- Cs2HgGeS4 in C2: LAK electron band mass 0.49 m_e
- Sc3InYN5 in R3m: DFT (r2SCAN) mean atomic volume 12.3 A^3/atom
- Ca$_2$SCl$_2$ in R$\bar{3}$m, No. 166: r2SCAN+D3(BJ) (remark: without LO-TO splitting) ω$_{max}$(Γ) 299 1/cm
- BaLaNO in R3m, +1.5% biaxial strain in the (10-10) plane, other dimensions held: DFT (PBEsol) (remark: without LO-TO splitting) ω$_{max}$(Γ) 431 1/cm
- Au$_2$HPS$_4$ in P1, No. 1: DFT (PBEsol) B$_0$ 8 GPa
- Cu$_4$Zn$_2$Si$_2$Se$_5$S$_3$ in P1, No. 1: optB88-vdW (remark: doubtful: it includes the strain energy of another functional's geometry) E$_{form}$ -0.50 eV atom⁻¹
- ScGaN$_2$ in P2/m, No. 10, +1.2% isotropic strain within the (100) plane: hybrid DFT (HSE06) a-axis length 5.270 Å, b-axis lattice constant 3.128 Å, cell parameter along the c axis 7.663 Å, mass density 5.626 g/cm³, average nearest-neighbor distance 2.143 Å, shortest Ga–X distance (X in the first shell) 2.120 Å
- MoNbAl$_6$ in C2/m, No. 12: AM05 mean atomic volume 15.2 A^3/atom
- YZrAs in I4/mmm, No. 139: DFT (LDA) mean atomic volume 20.8 A^3/atom
- bcc Cu: TM (remark: doubtful) structural energy difference ΔE relative to the fcc phase 32.75 meV per atom
- TaPd$_5$ in Cmmm, No. 65, +2.4% isotropic strain within the (010) plane: GAM density of states N(E) averaged over approximately E$_F$ ± 0.2 eV 0.581 states/eV per atom, strain-induced change in total energy 10.47 meV per atom, mean in-plane normal stress in the tension-positive convention 4.129 GPa
- Rb2LiBi in Cmcm: DFT (PBEsol) mean atomic volume 40.1 A^3/atom
- In2Ga2N3Sb in Pm: DFT (LDA) mean atomic volume 16.6 A^3/atom
- AcKSe$_2$ in R$\bar{3}$m, No. 166, using the AcTlSe$_2$ cell parameters: PBE0-1/3 theoretical minimum direct band gap 4.865 eV
- RuPt$_3$Cu$_2$Al$_6$ in I4mm, No. 107: DFT (PBEsol) E$_{form}$ -0.69 eV atom⁻¹
- CdHg4SeTe4 in R3m: DFT (PBEsol) B$_0$ 43 GPa
- La$_2$NiSi$_3$ in Pmm2, No. 25: WC mean atomic volume 20.5 A^3/atom
- SrCaIn4O8 in F-43m: DFT (r2SCAN) electron band mass 0.31 m_e
- HfTi$_5$Fe$_4$Ni$_2$ in I4/mmm, No. 139: DFT (LDA) density of states N(E) averaged over approximately E$_F$ ± 0.4 eV 0.990 states/eV per atom
- Ti$_3$Co$_2$Ni$_3$ in P$\bar{6}$2m, No. 189: DFT (PBEsol) density of states N(E) averaged over approximately E$_F$ ± 0.2 eV 0.867 states/eV per atom, arithmetic mean of the Voigt and Reuss shear moduli 65.69 GPa, Young's modulus E in the Hill approximation 176.6 GPa, C$_{11}$ 285.0 GPa, C$_{12}$ 160.5 GPa, C$_{13}$ 142.3 GPa
- ScZrSi2Sb2 in P4mm: DFT (PBEsol) minimum optical phonon frequency ω$_{min}$ at the Γ point (imaginary modes negative) 100.7 1/cm
- ThNa2Br3Cl3 in P31m: rVV10 (remark: doubtful) electron band mass 9.06 m_e
- Cs$_2$TeCl$_4$IBr in I4mm, No. 107: PET-OMat-S (machine-learned potential) ω$_{max}$(Γ) of the simulation cell 252.6 1/cm
- AgHgPSe$_4$ in Pc, No. 7: DFT (PBEsol) theoretical E$_g$ 0.81 eV
- GaBPSb in I2$_1$2$_1$2$_1$, No. 24: DFT (PBEsol) E$_{form}$ 0.03 eV atom⁻¹
- Mg$_2$Al$_2$S$_2$Se$_3$ in P$\bar{3}$m1, No. 164: PBEsol+D4+SOC (remark: without LO-TO splitting) ω$_{max}$(Γ) 569 1/cm
- Au2AgCd in P4/mmm: DFT (PBEsol) mean atomic volume 17.4 A^3/atom
- BaLaS2F in P4/nmm, +1% biaxial strain in the (100) plane, other dimensions held: hybrid DFT (HSE06) theoretical E$_g$ 1.36 eV
- Ga$_4$AsSb$_3$ in I$\bar{4}$2m, No. 121: hybrid DFT (HSE06) theoretical E$_g$ 0.74 eV [lab value: GaAs0.25Sb0.75 (alloy, F-43m): band gap 0.68 eV (polycrystal, 300 K, optical)]
- CaMgRh$_2$Ge$_2$ in P$\bar{3}$m1, No. 164: DFT (PBEsol) E$_{form}$ -0.69 eV atom⁻¹
- La$_2$CoNiO$_6$ in R$\bar{3}$, No. 148: DFT (PBEsol) (remark: doubtful) mean atomic volume 11.0 A^3/atom
- LaNi in C2/m, No. 12: DFT (PBEsol) mean atomic volume 24.8 A^3/atom